Calculated properties

Q: What does r²SCAN give for Be1 Ir2 Ti1 (Fm-3m, no. 225)?
A: The DOS at the Fermi level (SOC included) is 0.03 per eV per atom and the E_coh with spin-orbit coupling is 6.18 eV/atom.

Task: estimate the r²SCAN result for Bi2 Ti3 Zr2 (C2/m, no. 12).
Answer: DOS at the Fermi level (SOC included) 0.44 per eV per atom

Q: What does r²SCAN give for Ba2 Pt6 Sn1 Zn1 (C2/m, no. 12)?
A: The DOS at the Fermi level (SOC included) is 0.30 per eV per atom.

Q: What does r²SCAN give for TiAu4 (I4/m)?
A: The DOS at the Fermi level (SOC included) is 0.41 per eV per atom.